## triclinic Mn$_2$As$_3$P$_5$ in P1, no. 1
DFT (r2SCAN) results
length of lattice vector a: 5.256 angstrom
b lattice parameter: 5.985 angstrom
c: 5.993 angstrom
ρ$_{calc}$: 5.156 g cm⁻³
mean nearest-neighbor separation: 2.271 angstrom

## SrN6 in Fddd
DFT-PBEsol results
lowest optical-branch frequency at the BZ center (negative for an imaginary mode): 57.58 cm^-1

## HfMo in Cmm2
DFT (LDA) results
density of electronic states g(E) within roughly 0.2 eV on either side of the Fermi level: 1.101 states/eV per atom

## tetragonal Cr$_2$RuIr$_5$ intermetallic in I4/mmm, no. 139
PET-OMat-S (machine-learned potential) results
formation energy from the elements: -0.17 eV atom⁻¹